formula, space group, method, result
GaZnSr2, P21/m, r²SCAN, elastic stiffness C44 22.7 GPa; elastic stiffness C55 10.4 GPa; elastic stiffness C66 16.7 GPa; elastic stiffness C15 7.4 GPa; elastic stiffness C25 4.1 GPa; elastic stiffness C35 -9.9 GPa
fischesserite AuAg3Se2, -, r²SCAN, elastic stiffness C11 70.0 GPa; elastic stiffness C12 50.3 GPa; elastic stiffness C44 16.0 GPa
Bi2SrSe4, R-3m, r²SCAN+rVV10, elastic stiffness C11 81.8 GPa; elastic stiffness C12 23.6 GPa; elastic stiffness C13 22.2 GPa; elastic stiffness C33 41.8 GPa; elastic stiffness C44 22.5 GPa; elastic stiffness C14 11.1 GPa
C15H11NO4, P-1, r²SCAN+rVV10, elastic stiffness C45 0.3 GPa; elastic stiffness C46 1.3 GPa; elastic stiffness C56 1.0 GPa
Mg4Pt2GaSi, P-6m2, r²SCAN, elastic stiffness C11 229 GPa; elastic stiffness C12 104 GPa; elastic stiffness C13 34.4 GPa; elastic stiffness C33 161 GPa; elastic stiffness C44 59.5 GPa
Sn4Ba3Ge2, C2/m, r²SCAN, elastic stiffness C46 7.5 GPa
Pt2PdNb, Pmmn, r²SCAN, elastic stiffness C11 412 GPa; elastic stiffness C12 159 GPa; elastic stiffness C13 185 GPa; elastic stiffness C22 436 GPa; elastic stiffness C23 172 GPa; elastic stiffness C33 411 GPa
Zr6Rb4CCl18, C2/m, r²SCAN+rVV10, elastic stiffness C46 0.1 GPa
SnSc6Sb5, C2/m, r²SCAN+rVV10, elastic stiffness C11 115 GPa; elastic stiffness C12 41.8 GPa; elastic stiffness C13 57.5 GPa; elastic stiffness C22 115 GPa; elastic stiffness C23 57.9 GPa; elastic stiffness C33 98.6 GPa
YSnTe, P4/nmm, r²SCAN+rVV10, elastic stiffness C11 120 GPa; elastic stiffness C12 51.0 GPa; elastic stiffness C13 31.5 GPa; elastic stiffness C33 95.2 GPa; elastic stiffness C44 26.4 GPa; elastic stiffness C66 67.7 GPa
Ga4Cu3RhSr2, P-4m2, r²SCAN, elastic stiffness C11 113 GPa; elastic stiffness C12 42.3 GPa; elastic stiffness C13 64.2 GPa; elastic stiffness C33 100 GPa; elastic stiffness C44 43.9 GPa; elastic stiffness C66 19.4 GPa
Zn17MgY, R3m, r²SCAN, elastic stiffness C11 152 GPa; elastic stiffness C12 58.3 GPa; elastic stiffness C13 54.5 GPa; elastic stiffness C33 141 GPa; elastic stiffness C44 45.7 GPa; elastic stiffness C14 2.2 GPa
AgSrSi2, Cmcm, r²SCAN, elastic stiffness C44 58.4 GPa; elastic stiffness C55 39.3 GPa; elastic stiffness C66 55.5 GPa
Ca3Si5, P-62m, r²SCAN, elastic stiffness C11 117 GPa; elastic stiffness C12 22.0 GPa; elastic stiffness C13 25.8 GPa; elastic stiffness C33 102 GPa; elastic stiffness C44 37.8 GPa
Ag5Zn, P4/mmm, r²SCAN, elastic stiffness C11 150 GPa; elastic stiffness C12 68.7 GPa; elastic stiffness C13 97.4 GPa; elastic stiffness C33 118 GPa; elastic stiffness C44 49.0 GPa; elastic stiffness C66 19.7 GPa
Ag3CuY4, P4/mmm, r²SCAN, elastic stiffness C11 110 GPa; elastic stiffness C12 53.0 GPa; elastic stiffness C13 54.8 GPa; elastic stiffness C33 110 GPa; elastic stiffness C44 34.6 GPa; elastic stiffness C66 34.5 GPa